Computed values

r2SCAN meta-GGA run on amorphous In-Zn oxide (In:Zn = 1:5), Zn atom (bonded to 4 O; 2.27 Å from the defect) at interstitial H (charge -1; as a hydroxyl; nearest metals Zn at 2.3 Å, Zn at 2.3 Å, Zn at 2.5 Å, Zn at 2.5 Å and In at 2.6 Å) (remark: such values missed their lab check; a learned potential made the glass; it may ionize in a larger cell; metals trap two of the electrons, and in HSE06 such forms are almost never as stable as charge +1) finished: zinc-67 quadrupolar coupling C_Q = -6.1 MHz, electric field gradient asymmetry parameter = 0.49
HSE06 on r2SCAN geometries run on amorphous indium zinc oxide with an atomic In:Zn ratio of 1:2, Zn atom (bonded to 4 O; 2.92 Å from the defect) at an O vacancy (charge +2; the missing O was bonded to 1 In and 3 Zn; nearest metals Zn at 2.1 Å, Zn at 2.3 Å, In at 2.6 Å, Zn at 2.9 Å and Zn at 2.9 Å) (remark: such values missed their lab check; a learned potential made the glass) finished: zinc-67 quadrupolar coupling C_Q = 23.6 MHz
r2SCAN meta-GGA run on amorphous oxide with a metal composition of In:Ga:Zn = 5:1:6, Zn atom (bonded to 4 O; 3.86 Å from the defect) at an O vacancy (charge +2; the missing O was bonded to 2 In and 2 Zn; nearest metals Zn at 2.2 Å, In at 2.2 Å, Zn at 2.6 Å, In at 2.6 Å and Ga at 3.3 Å) (remark: such values missed their lab check; a learned potential made the glass) finished: zinc-67 quadrupolar coupling C_Q = 15.4 MHz, electric field gradient asymmetry parameter = 0.78
HSE06 on r2SCAN geometries run on amorphous indium zinc oxide with an atomic In:Zn ratio of 1:3, Zn atom (bonded to 4 O; 2.95 Å from the defect) at interstitial H (charge -1; as a hydroxyl; nearest metals In at 2.6 Å, Zn at 2.7 Å, In at 2.7 Å, Zn at 2.9 Å and Zn at 2.9 Å) (remark: such values missed their lab check; a learned potential made the glass; it may ionize in a larger cell; metals trap two of the electrons, and in HSE06 such forms are almost never as stable as charge +1; includes a lasting rearrangement of the glass) finished: zinc-67 quadrupolar coupling C_Q = -22.3 MHz